{"formula": "VSb2Se4", "sg": "C2/m", "xc": "r2SCAN+rVV10", "mean on-site interatomic force constant (IFC) for V [N/m]": 118, "mean on-site interatomic force constant (IFC) for Sb [N/m]": 104, "mean on-site interatomic force constant (IFC) for Se [N/m]": 95}
{"formula": "Ba4Si2Te5Se3", "sg": "P1", "case": "conduction electrons", "xc": "r2SCAN + SOC", "Seebeck coefficient (1e+18 cm⁻³ doping, 900 K) [uV/K]": -665, "Seebeck coefficient (1e+19 cm⁻³ doping, 900 K) [uV/K]": -466, "Seebeck coefficient (1e+20 cm⁻³ doping, 900 K) [uV/K]": -271, "Seebeck coefficient (1e+21 cm⁻³ doping, 900 K) [uV/K]": -94}
{"formula": "BaPt5", "sg": "P6/mmm", "xc": "r2SCAN", "transition temperature T_c calculated with μ* set to 0.10 [K]": 0.00, "transition temperature T_c calculated with μ* set to 0.16 [K]": 0.00}
{"formula": "Sr3Ga4O9", "sg": "P-1", "xc": "r2SCAN", "largest phonon frequency in the Brillouin zone [cm⁻¹]": 768, "frequency of the highest longitudinal optical (LO) mode at the Γ point [cm⁻¹]": 768, "mean phonon frequency [cm⁻¹]": 332, "Debye temperature from the mean phonon frequency [K]": 637, "widest phononic band gap [cm⁻¹]": 25, "ZPE [meV atom⁻¹]": 61.7}
{"formula": "Mg2AuGaSe4", "sg": "I-42m", "case": "mobile holes (h⁺)", "xc": "HSE06 + SOC", "peak relaxation-time-normalized power factor at 300 K [×10¹⁰ W/(m K² s)]": 23, "peak relaxation-time-normalized power factor at 600 K [×10¹⁰ W/(m K² s)]": 36, "peak relaxation-time-normalized power factor at 900 K [×10¹⁰ W/(m K² s)]": 44}
{"formula": "Sc2O2Se", "sg": "P63/mmc", "case": "mobile holes (h⁺)", "xc": "r2SCAN + SOC", "Seebeck coefficient (1e+18 cm⁻³ doping, 300 K) [uV/K]": 459, "Seebeck coefficient (1e+19 cm⁻³ doping, 300 K) [uV/K]": 266, "Seebeck coefficient (1e+20 cm⁻³ doping, 300 K) [uV/K]": 108, "Seebeck coefficient (1e+21 cm⁻³ doping, 300 K) [uV/K]": 41}
{"formula": "Bi2O2(SO3)", "sg": "P1", "xc": "r2SCAN", "remark": "signs depend on the cell's orientation", "piezoelectric stress coefficient e11 [C/m2]": -1.89, "piezoelectric stress coefficient e12 [C/m2]": -0.67, "piezoelectric stress coefficient e13 [C/m2]": -0.52, "piezoelectric stress coefficient e14 [C/m2]": -0.13, "piezoelectric stress coefficient e15 [C/m2]": 0.39, "piezoelectric stress coefficient e16 [C/m2]": 1.58}
{"formula": "Ag3BiS3", "sg": "R3c", "xc": "r2SCAN", "longitudinal piezoelectric e constant maximised over direction [C/m2]": 0.83, "maximum longitudinal piezoelectric strain constant [pC/N]": 43.1, "largest piezoelectric shear constant d [pC/N]": 48.8, "hydrostatic piezoelectric strain coefficient (magnitude) [pC/N]": 22.7, "longitudinal g_max [mV m/N]": 290, "largest squared electromechanical coupling coefficient for thickness vibration [%]": 15.4}